Simulation summary

Crystal  Space group  System  Theory  Remark  Result
Hf2ZrC3  Immm  (001) facet, film thickness 19.5 Å  LDA  -  mean nearest-neighbor separation 2.254 Å; film thickness measured between the outermost atomic centers 17.79 Å; smallest interatomic separation 2.153 Å
Fe2CoNi  Imm2  (100) facet, film thickness 4.9 Å  PBE  -  mean nearest-neighbor separation 2.415 Å; film thickness measured between the outermost atomic centers 3.602 Å; smallest interatomic separation 2.373 Å
PdNiGe2  Pmn2_1  (100) facet, film thickness 5.4 Å  PBE  -  mean nearest-neighbor separation 2.384 Å; film thickness measured between the outermost atomic centers 3.602 Å; smallest interatomic separation 2.328 Å
hcp copper  -  (11-20) facet, film thickness 5.1 Å  PBE  -  mean nearest-neighbor separation 2.480 Å; film thickness measured between the outermost atomic centers 3.644 Å; smallest interatomic separation 2.480 Å
CdHg4S5  I-4m2  (100) facet, film thickness 4.2 Å  PBE  -  mean nearest-neighbor separation 2.495 Å; film thickness measured between the outermost atomic centers 2.547 Å; smallest interatomic separation 2.487 Å
WSTe  R3m  nanosheet, 4 layers thick  PBE+D3(BJ)  -  mean nearest-neighbor separation 2.524 Å; z_max − z_min of the atomic positions 22.90 Å; mean layer spacing 6.499 Å
LiBiBr4  C2/m  nanosheet, 2 layers thick  PBE+D3(BJ)  -  mean nearest-neighbor separation 2.784 Å; z_max − z_min of the atomic positions 9.779 Å; mean layer spacing 6.371 Å
TiIrO4  Cmmm  (010) facet, film thickness 6.5 Å  PBEsol  -  mean nearest-neighbor separation 1.907 Å; film thickness measured between the outermost atomic centers 5.915 Å; smallest interatomic separation 1.809 Å
Ca2PtZn  Amm2  (010) facet, film thickness 6.3 Å  PBE  -  mean nearest-neighbor separation 2.756 Å; film thickness measured between the outermost atomic centers 4.857 Å; smallest interatomic separation 2.540 Å
ZrSiC2  P63mc  (10-10) surface, 14.6 Å film  PBE  doubtful: the cells may differ in a second way, such as a distortion that only some of them made, so their differences needn't come from the stated change  mean nearest-neighbor separation 1.945 Å; film thickness measured between the outermost atomic centers 12.89 Å; smallest interatomic separation 1.780 Å
ScInO3  R-3  (0001) surface, 4.8 Å film  r2SCAN  -  mean nearest-neighbor separation 2.015 Å; film thickness measured between the outermost atomic centers 3.178 Å; smallest interatomic separation 1.993 Å
SnSiO4  P2_1  (001) facet, film thickness 9.4 Å  PBE  -  mean nearest-neighbor separation 1.702 Å; film thickness measured between the outermost atomic centers 7.139 Å; smallest interatomic separation 1.613 Å